First-principles data

With r²SCAN, we obtain for monoclinic IrK2Cs3O6 (space group C2/m) a volume of 19.5 Å³/atom.

Calculations on NaI2 (space group C2/c) with r2SCAN+rVV10 yield a volume of 36.7 Å³/atom.

Calculations on tetragonal TiZrSc2O (space group P4/mmm) with r²SCAN yield a volume of 17.6 Å³/atom.

With r2SCAN+rVV10, we obtain for rhombohedral ScK2RbI6 (space group R3) a volume of 45.4 Å³/atom.